[LDA on r2SCAN+rVV10 geometries] a free-standing (112) film of 8 cation layers cut from tetragonal (P42/nmc) HfO2, indexed on a 3.6 × 3.6 × 5.2 Å cell, with 5 H2O taken up on each face per 36 Å² cell (remark: not checked against measurements): energy of the parent bulk crystal relative to the bulk monoclinic (P21/c) phase = 114.6 meV per cation